At the r2SCAN meta-GGA level, Li2TlCu2Te3 in P-4m2 shows a magnetic moment per atom of 0.0 μB per atom.
According to vdW-DF3-opt2, AlTe in P6_3/mmc, No. 194 has a magnetic moment per atom of 0.0 μB per atom.
According to DFT (PBEsol), BaLuBiS4 in Pnma, No. 62 has a magnetic moment per atom of 0.0 μB per atom.
At the r²SCAN+rVV10 level, LaScS2 in R-3m, No. 166 shows a magnetic moment per atom of 0.0 μB per atom.